Computed values

According to EAM (force field), CuNiCo [P4mm, No. 99] has a Voigt–Reuss–Hill shear modulus of 70.50 GPa, an isotropic Young's modulus in the Voigt–Reuss–Hill (VRH) scheme of 184.1 GPa, a stiffness matrix element C11 of 281.8 GPa, a stiffness matrix element C12 of 66.02 GPa, a stiffness matrix element C13 of 130.3 GPa and a stiffness matrix element C33 of 204.0 GPa.
According to GGA-PBEsol, Ru3Ni [P-6m2] (remark: without LO-TO splitting) has a highest phonon wavenumber at q = 0 (without LO–TO splitting) of 283 cm⁻¹.
According to HSE, BiGa2Al3As6 [P3m1] has a calculated lowest direct bandgap of 1.070 eV and a hole effective mass mh* harmonically averaged over directions of 0.616 m₀.
According to rev-vdW-DF2, TiSnSe4 [P-3m1] has an E_form of -0.70 eV per atom.
According to DFT-LDA, Zn5Cd2O7 [R3m, No. 160] (remark: doubtful: it includes the strain energy of another functional's geometry) has an E_form of -1.53 eV per atom.
At the HSE level, MoV2O8 [Cmm2, No. 35] (-0.75% [010] uniaxial strain) shows a calculated lowest direct bandgap of 2.690 eV.
According to GGA-PBEsol, GaAlCaSe4 [Ama2, No. 40] has a K0 of 38 GPa.
At the WC level, AlTa8 [I4/mmm, No. 139] shows a calculated bandgap of 0.00 eV.
According to r²SCAN, Zn2Pt3CdMg2 [Immm, No. 71] has an E_form of -0.62 eV per atom.
At the GGA-PBEsol level, AuNi2 [I4/mmm, No. 139] shows a net magnetization of 0.36 μ_B/atom.
According to PET-OMat-S (machine-learned potential), VCuNi [P-6m2] has a lowest optical-branch frequency at the BZ center (negative for an imaginary mode) of -130.8 cm⁻¹.
At the r²SCAN level, PdYSi2 [R-3m, No. 166] (lattice parameters set to YPdGe2 values) shows an intrinsic resistivity at 300 K of 31.5 micro-ohm cm.
According to PET-MAD-S 1.6 (machine-learned potential), Hf2NaN3 [P-3m1, No. 164] has a lowest optical-branch frequency at the BZ center (negative for an imaginary mode) of 69.56 cm⁻¹.
According to GFN1-xTB (tight binding), Cu7Si [Fm-3m, No. 225] (-0.5% [110] uniaxial strain) (remark: without LO-TO splitting) has a highest phonon wavenumber at q = 0 (without LO–TO splitting) of 168 cm⁻¹.
According to RPA@r2SCAN, MgBaO2 [P4/mmm, No. 123] (remark: doubtful: the cell and its end members may not have kept one structure) has an alloy formation enthalpy from the Fm-3m parent compounds MgO and BaO of 672.5 meV per atom.
According to r2SCAN+rVV10, PtSnHfSe6 [R3, No. 146] ((0001)-plane biaxial strain: -2.4%) has a calculated lowest direct bandgap of 1.413 eV.